DFT results

## Si(100)-(2×1), with one NH2 and one H on each dimer, and every NH2 on the same side of the row, band of the symmetric N-H stretch of weakly hydrogen-bonded NH2 bonded to Si (one mode per cell) at the reacting site after the step N-H* + MoO2Cl2 → N-MoO2Cl* + HCl, 1.2 nm² cell
rev-vdW-DF2 results
remark: the product may have lower forms
harmonic frequency: 3402 1/cm

## (101) surface of α-cristobalite SiO2 with 4.9 Q³ silanols/nm², band of the umbrella of SiH3 bonded to O (mixed with the Si-O stretch of O bonded to Hf and Si; antisymmetric Hf-O stretch of O bonded to Hf and Si; the higher in wavenumber of 2 such; one mode per cell) at the reacting site after the step Hf-O-H* + SiH3(NiPr2) → Hf-O-SiH3* + HNiPr2 (earlier: HfCl4 binds at O-H and loses Cl as HCl, then H2O replaces the grafted group's Cl with OH, releasing HCl (three times)), computational cell 1.6 nm² in area
rev-vdW-DF2 results
remark: such values missed their lab check in r2SCAN+rVV10; the product may have lower forms
harmonic frequency: 1001 1/cm